Task: estimate the HSE06 result for BaCrF5 (010) in P2_12_12_1 (terminated by F over 2 F, from the bulk band edges).
Answer: electron affinity 2.28 eV

Q: What does r²SCAN with HSE06 band edges give for the point defect As_Sb in Pa3Rh3Sb4 in I-43d (in the growth that favours it most)?
A: The formation energy with Fermi level at valence band top (charge 0) is 0.17 eV.

Task: estimate the r2SCAN result for Cu2S3Ti (20-1) in C2/m (terminated by S over S and Ti).
Answer: outer atoms move out from slab middle (S) -0.03 Å

Q: What does r²SCAN+rVV10 give for ordered Hg0.125Cd0.875Te (100) in F-43m (terminated by a half-occupied layer of Cd over 4 Te)?
A: The tensile surface stress averaged over directions is 0.2 N/m.

Q: What does r²SCAN+rVV10 give for IrSe4Ta in Cm?
A: The volume is 22.0 Å³ per atom.

Task: estimate the r2SCAN result for a dilute Se impurity in vanadium aluminum carbide MAX phase in P6_3/mmc (remark: it replaces Al; with a chemical potential of -0.67 eV for the replaced atom).
Answer: heat of solution from its element 0.44 eV

Task: estimate the HSE06 result for the (101) surface of SrCaZn2F8 in I-4 (ending in F over Zn, from the bulk band edges).
Answer: ionization potential 9.86 eV

Task: estimate the r²SCAN with HSE06 band edges result for Li on Sr's site in Sr4Cu2O7 in P21/c (site 4e at 0.29 0.22 0.21, in equilibrium with the phases into which the crystal would decompose).
Answer: formation energy with Fermi level in mid gap 1.86 eV

Q: What does HSE06 give for 57R-silicon carbide (01-12) (terminated by SiC (out of Si4C4) over a half-occupied layer of Si4C4, a half-occupied layer of Si4C4, Si2C2 (out of Si3C3), Si4C3 (out of Si4C4) and Si4C4, from the bulk band edges)?
A: The electron affinity is 3.55 eV.
Experimentally, SiC (4H, P63mc) has an electron affinity of 3.2 eV.

Task: estimate the r²SCAN+rVV10 result for Ba7Pd3Sr (110) in Cm (terminated by Pd over BaSr).
Answer: work function 2.97 eV

Task: estimate the r2SCAN result for a statistically disordered mixed crystal of Ca0.1Ba0.9MoO4 in I4_1/a.
Answer: mean nearest neighbour distances (Ba–O) 2.76 Å and mean nearest neighbour distances (Ca–O) 2.57 Å

Q: What does r²SCAN+rVV10 give for AgBaLaS3 (001) in Cmcm (terminated by a half-occupied layer of BaAgS over S)?
A: The outer atoms move out from slab middle (Ba) is -0.64 Å, the outer atoms move out from slab middle (S) is 0.08 Å and the outer atoms move out from slab middle (Ag) is -0.13 Å.

Q: What does r²SCAN with HSE06 band edges give for O vacancy in Sc2In4O9 in P-3c1 (site 12g at 0.04 0.36 0.92) (remark: further charges may be stable)?
A: The emission width at 300 K (hole capture at charge +1) is 0.60 eV.

Q: What does r2SCAN give for CaCuO7P2 in P2_1/c?
A: The nearest neighbours (P–O) is 1.50 Å, the nearest neighbours (Cu–O) is 1.92 Å and the nearest neighbours (Ca–O) is 2.39 Å.

Task: estimate the r²SCAN+rVV10 result for C14H8N2O6U (01-2) in P-1 (terminated by O over H).
Answer: outer atoms move out from slab middle (O) 0.01 Å

Q: What does r2SCAN give for Cr2Ga6Zr3 (011) in Pmmn (terminated by Ga over ZrGa)?
A: The work function is 4.50 eV.